First-principles data

Crystal & Symmetry & System & Functional & Remark & Result \\
\hline
H$_2$O(ads) → OH(ads) + H(ads) on the Ru(0001) surface & - & - & harmonic transition-state theory on RPBE//rev-vdW-DF2 & - & log10 of the forward rate constant in s⁻¹ at 200 °C 4.7; log10 of the forward rate constant in s⁻¹ at 300 °C 6.0; log10 of the forward rate constant in s⁻¹ at 400 °C 6.9; log10 of the reverse rate constant in s⁻¹ at 300 °C, per site at unit coverages 3.8; log10 of the fraction of gas-phase collisions with the surface that lead to reaction at 300 °C -7.8 \\
Si(111):Cl with one Cl per top Si & - & etch step H(g) → H (on the site's own Si), with the surface's Si-Si (the named bond) parted (the first reaction of H• near the Si-Si back bond of (*Si)2SiCl2; once the site has reacted with 1 Cl2), simulation cell with a 1.15 nm² cross-section parallel to the surface & HSE06-D3(BJ)//r2SCAN+rVV10 & not checked against measurements; an adsorbed atom starts beneath the surface; includes the strain of a crowded layer; its electronic state is in doubt; the path was followed in a higher electronic state & E(product) − E(separated reactants) -2.18 eV \\
gas-phase reaction BCl2(OEt) → BCl2(OH) + C2H4 & - & - & ωB97M(2)//PBE0-D3(BJ) & not checked against measurements & one-step activation enthalpy at 298 K 253.0 kJ/mol \\
amorphous Al$_2$O$_3$ with 7.2 OH per 100 Å² of surface & - & reaction SiMe2(nBu)(NMe2) → SiMe2(nBu)* + NMe2* (SiMe2(nBu)(NMe2) = butyl(dimethylamino)dimethylsilane), at a gas pressure of 10 Pa, in a 2.22 nm² simulation cell & transition-state theory on ωB97M-V//r2SCAN+rVV10 & r2SCAN+rVV10 missed its lab check on sticking probabilities; one patch of a glass that a learned potential made; the slab has a lower form; with estimated vibrations & log10(k/s⁻¹) from the adsorbed state at 250 °C -3.3 \\
amorphous InGaZnO$_4$ with a low mass density of 5.24 g cm⁻³ & - & O atom (bonded to 2 In and 1 Ga; 3.54 Å from the defect) at an O vacancy holding two H (charge +2; as one H on metal and a hydroxyl; the missing O was bonded to 2 Ga and 2 Zn; nearest metals Ga at 1.8 Å, Ga at 1.9 Å, Zn at 2.6 Å, Zn at 3.4 Å and Zn at 3.6 Å) & r2SCAN meta-GGA & not checked against measurements; a learned potential made the glass; includes a lasting rearrangement of the glass; without the cell's charged background, about 0.2 eV higher per unit of positive charge; with the core hole its sign may differ & O 1s binding energy shift in the initial-state approximation, relative to the O mean in the pristine film 0.23 eV; initial-state O 1s core-level binding energy shift relative to the same atom in the defect-free structure -0.03 eV \\
In$_2$O$_3$ in the amorphous state & - & O atom (of a hydroxyl; neighbours In at 2.18 Å (which has 6 O), In at 2.18 Å (5 O), In at 2.57 Å (6 O); H at 0.970 Å; 0.97 Å from the defect) at interstitial H (charge +1; as a hydroxyl; nearest metals In at 2.6 Å, In at 2.6 Å, In at 2.8 Å, In at 2.8 Å and In at 3.5 Å) & HSE06 on r2SCAN geometries & such values missed their lab check; a learned potential made the glass & C_Q (e²qQ/h) of ¹⁷O -5.89 MHz; EFG asymmetry parameter η 0.80 \\
CoCl + CO dissociation channel of the isolated CoCl(CO) molecule & - & - & ωB97M-V//ωB97X-D3(BJ) & not checked against measurements; unsure, as CCSD(T) disagrees & BDE(0 K) 1.56 eV \\
α-cristobalite SiO$_2$(101) surface with a single-silanol density of 4.9 nm⁻² & - & reaction O-SiH3* + NH3 → O-SiH2(NH2)* + H2 (co-reactant's ligand exchange; following O-H* + SiH3(NiPr2) → O-SiH3* + HNiPr2; the grafted Si is bonded to one O of the surface), cell cross-section 1.63 nm² parallel to the surface & RPBE//r2SCAN+rVV10 & r2SCAN+rVV10 missed its lab check on barriers; a higher saddle may lie on the way & transition-state energy relative to the adsorbed state 1.45 eV; E$_{TS}$ − E(separated reactants) 1.05 eV; reverse activation energy from the adsorbed products 1.64 eV \\
gas-phase abstraction Ru(PhEt)(chd) + OH → Ru(cyclo[CH2CHCHCHCHCH])(PhEt) + H2O & - & PhEt: ethylbenzene, chd: 1,3-cyclohexadiene & ωB97X-D3(BJ) & - & ΔS‡(298 K, 1 bar) relative to separated reactants on the doublet surface -149.7 J/(mol K); ΔZPE‡ (doublet, relative to separated reactants) -3.0 kJ/mol \\
cubic molybdenum (Mo) & Im-3m & W solute substituting for Mo at the 71° mixed dislocation with Burgers vector 1/2⟨111⟩, b = 1/2⟨111⟩, ξ ∥ ⟨111⟩, (110) glide plane, defect repeated periodically every 8.1 Å along the line & r2SCAN on PBEsol geometries & this method missed its lab check in other metals; only the best place tried, as it's hardly bound or is repelled & defect–dislocation binding energy, positive for attraction -0.02 eV \\
O$_2$_ad → 2 O_ad on Ir(111) with a preadsorbed O layer of 5.8 atoms nm⁻² & - & 1.03 nm² of surface per periodic cell & optB88-vdW//rev-vdW-DF2 & not checked against measurements & reaction energy for separately adsorbed reactants and products -1.79 eV \\
In-Ga-Zn oxide (amorphous, 1:2:1 metal atomic ratio) & - & In atom (bonded to 5 O at 2.09 to 2.24 Å), pristine, quenched model 3 & HSE06 on r2SCAN geometries & such values missed their lab check, which had only other elements; a learned potential made the glass & C_Q(¹¹⁵In) 228 MHz \\
isolated neutral Sc–Fe atom pair & - & state: lowest found, energy reference: free atoms & scalar-relativistic Hartree-Fock & not checked against measurements & interatomic potential at 1.8 Å 5.022 eV \\
gas-phase dissociative electron attachment e⁻ + SH(NEt2) → SH + NEt2⁻ & - & - & B2GP-PLYP-D3(BJ)//ωB97X-D3(BJ) & not checked against measurements & thermodynamic energy threshold E$_{thr}$ at 0 K 1.76 eV \\
clean α-MoO$_3$(010) & - & ligand transfer O* + Hhfac → O-H* + hfac*, which hands hfac to a top Mo atom (originally bonded to 6 O), simulation cell with a 1.29 nm² cross-section parallel to the surface & RPBE//r2SCAN+rVV10 & not checked against measurements; a surface atom is also pulled from its site; the slab may be too thin & E(product) − E(separated reactants) 1.59 eV \\
amorphous In-Ga-Zn oxide (In:Ga:Zn = 1:3:6) & - & O atom (bonded to 1 Ga and 3 Zn; to 1 Ga and 2 Zn without the defect; 3.49 Å from the defect) at interstitial H (charge +1; as a hydroxyl; nearest metals Zn at 2.4 Å, Ga at 2.4 Å, Ga at 2.5 Å, Ga at 2.5 Å and Zn at 2.6 Å) & r2SCAN meta-GGA & not checked against measurements; a learned potential made the glass; includes a lasting rearrangement of the glass; without the cell's charged background, about 0.2 eV higher per unit of positive charge; with the core hole its sign may differ & O 1s binding energy shift in the initial-state approximation, relative to the O mean in the pristine film -0.65 eV; initial-state O 1s core-level binding energy shift relative to the same atom in the defect-free structure -0.29 eV \\
In-Ga-Zn oxide (amorphous, 10:1:1 metal atomic ratio) & - & O atom (bonded to 3 In and 1 Zn at 2.07 to 2.30 Å), pristine, quenched model 3 & r2SCAN with semicore states & such values missed their lab check; a learned potential made the glass & C_Q (e²qQ/h) of ¹⁷O 3.99 MHz \\
the gas-phase dissociative ionization e⁻ + MnH(CO)2 → Mn(CO)2 + H⁺ + 2 e⁻ & - & - & B2GP-PLYP-D3(BJ)//ωB97X-D3(BJ) & not checked against measurements; a ground state's spin is unsure; spin-contaminated & thermodynamic energy threshold E$_{thr}$ at 0 K 15.60 eV \\
Ir monomer on bare GaN(10-10) & - & - & transition-state theory on PBEsol with r2SCAN+rVV10's prefactor & the same calculation in r2SCAN+rVV10 missed its lab check on barriers; assumes that the spin changes freely along the path & rate constant k$_{hop}$(25 °C) per path, second easiest direction 3.5e-18 s⁻¹; rate constant k$_{hop}$(100 °C) per path, second easiest direction 3.7e-12 s⁻¹; rate constant k$_{hop}$(250 °C) per path, second easiest direction 2.8e-05 s⁻¹; rate constant k$_{hop}$(400 °C) per path, second easiest direction 0.18 s⁻¹ \\
polar orthorhombic Hf$_{0.5}$Zr$_{0.5}$O$_2$ (space group Pca2_1) with 6.25% of the cations replaced by Y and 3.12% of the anions replaced by F & - & no applied stress, random alloy modelled by one Hf$_{15}$Zr$_{15}$Y$_2$O$_{62}$F$_2$ SQS, single-domain, axis convention: 1 the longest axis, 3 parallel to P on the fluorite-referenced branch & DFT-LDA & not checked against measurements & piezoelectric modulus d$_{33}$ -2.9 pm/V; piezoelectric modulus d$_{31}$ -0.9 pm/V; piezoelectric modulus d$_{32}$ -2.3 pm/V; piezoelectric modulus d$_{15}$ -1.7 pm/V; piezoelectric modulus d$_{24}$ 8.1 pm/V; film piezoelectric modulus d33,f under substrate clamping, along c -4.07 pm/V \\
amorphous In-Zn oxide (In:Zn = 1:3) & - & O atom (bonded to 1 In and 3 Zn; 2.94 Å from the defect) at an O vacancy holding one H (charge -1; as H on metal; the missing O was bonded to 3 In and 1 Zn; nearest metals In at 1.7 Å, Zn at 2.0 Å, Zn at 2.2 Å, Zn at 2.7 Å and Zn at 3.0 Å) & HSE06 on r2SCAN geometries & such values missed their lab check; a learned potential made the glass; it may ionize in a larger cell; metals trap two of the electrons, and in HSE06 such forms are almost never as stable as charge +1 & C_Q (e²qQ/h) of ¹⁷O 4.23 MHz \\
β-Si$_3$N$_4$(0001) with surface densities of 6.0 nm⁻² for NH$_2$ and 6.0 nm⁻² for NH & - & band of the rock of CH3 bonded to N (the 3rd highest in wavenumber of 4 such; one mode per cell) at the reacting site after the step N-H* + SiMe2(NMe2)2 → N-SiMe2(NMe2)* + HNMe2, cell covering 1.5 square nanometres & DFT (PBEsol) & such values missed their lab check in r2SCAN+rVV10; the product may have lower forms & band position (harmonic approximation) 1074 cm⁻¹ \\
the gas-phase dissociation C2H5Br → CH2Br + CH3 & - & parent molecule: bromoethane & r2SCAN-D4//ωB97X-D3(BJ) & not checked against measurements & BDE(0 K) 3.46 eV \\
amorphous In-Ga oxide (In:Ga = 1:2) & - & O atom (bonded to 2 In and 2 Ga; 3.81 Å from the defect) at an O vacancy (charge +2; the missing O was bonded to 4 In; nearest metals In at 2.0 Å, In at 2.2 Å, In at 2.5 Å, Ga at 3.2 Å and In at 3.5 Å) & LAK on r2SCAN geometries & such values missed their lab check; a learned potential made the glass; includes a lasting rearrangement of the glass & C_Q (e²qQ/h) of ¹⁷O 3.24 MHz \\
the gas-phase dissociative electron attachment e⁻ + InMe2(NH2) → InMe2 + NH2⁻ & - & - & B2GP-PLYP-D3(BJ)//ωB97X-D3(BJ) & not checked against measurements & thermodynamic energy threshold E$_{thr}$ at 0 K 2.60 eV \\
monoclinic BaZn$_2$ & C2/c & crystal structure from r²SCAN, lattice constants ordered c < b < a & HSE06 + Boltzmann transport with a constant mean free path & the same calculation in r2SCAN missed its lab check; in the main functional it relaxed into a higher symmetry; the mean Hall coefficient's sign depends on the scattering that is assumed & low-field ordinary Hall constant at 295 K, averaged over field directions (positive if hole-like) -4.92 ×10⁻¹⁰ m³/C \\
carbon-doped oxide (SiCOH) with one CH3 for every three Si (amorphous Si$_{30}$C$_{10}$O$_{55}$H$_{30}$ model) & - & one He atom, at the bottleneck of one cell, in a ring of 11 Si and 11 O atoms, centered 1.78 Å from the nearest atom of the unperturbed glass, shortest contact He–H 2.09 Å & r2SCAN+rVV10 & not checked against measurements; the glass is a bond-switching model & permeation barrier (highest point on the lowest-barrier path through the glass, relative to the free gas) 0.22 eV; overall diffusion barrier along the optimal minimum-energy path (MEP) through the glass, referenced to the lowest-energy site 0.25 eV; change in the permeation barrier due to zero-point motion 0.04 eV \\
rhombohedral lanthanum aluminium oxide & - & fluorine dopant on an oxygen site next to a hydrogen interstitial, lowest formation energy configuration for each q & HSE06 hybrid DFT & rough, as the host's stress is far from linear; the pair may not be bound; not checked against measurements & (+2/0) charge transition level above the VBM at -1.5% hydrostatic volume change 3.887 eV; (+2/0) charge transition level above the VBM at +1.5% hydrostatic volume change 3.820 eV; Fermi level above E$_V$ at which the stable charge state changes between +2 and 0, with +2% biaxial strain in the (001) plane 3.654 eV \\
the gas-phase dissociation InMe(OMe) → InMe + OCH3 & - & - & B2GP-PLYP-D3(BJ)//ωB97X-D3(BJ) & not checked against measurements & BDE(0 K) 1.85 eV \\
bare, unpassivated (001) surface of the C54 polymorph of TiSi$_2$ & - & surface Ti atom (bonded to 8 Si, and to 2 F and W of the adsorbate; 0.2 Å above the adsorbate-free surface's top heavy atom) beside intact adsorbed WF6, surface coverage 0.64 nm⁻² & r2SCAN ΔSCF on r2SCAN+rVV10 geometries & its lab check passed, but had no case like this; the thin slab distorts; the surface is metastable, as it has a lower form; at best metastable, as a reacted form is lower & E$_B$(Ti 2p3/2) − E$_B$(substrate Ti 2p3/2) 1.04 eV; initial-state component of the Ti 2p3/2 binding energy shift with respect to the substrate line 1.38 eV; screening component of the substrate-referenced titanium 2p3/2 binding-energy shift -0.34 eV \\
gas-phase dissociative electron attachment e⁻ + SiMe3(NCO) → SiMe3 + NCO⁻ & - & - & B2GP-PLYP-D3(BJ)//ωB97X-D3(BJ) & not checked against measurements & thermodynamic energy threshold E$_{thr}$ at 0 K 1.86 eV \\
amorphous HfO2 with 6.7 OH per nm² & - & surface O atom (bonded to Hf, and to W of the adsorbate; 0.9 Å below the adsorbate-free surface's top heavy atom) beside intact adsorbed WF6, coverage 0.84 per nm² & HSE06 ΔSCF on r2SCAN+rVV10 geometries & its lab check passed, but had no case like this; one small patch, and a learned potential made the glass; partly dissociated, with a bond stretched by over 18%; a bond of the surface opens & E$_B$(O 1s) (adsorbate-free surface E$_{vac}$ = 0, calibrated to one experimental line) 536.03 eV; E$_B$(O 1s) − E$_B$(substrate O 1s) 1.68 eV \\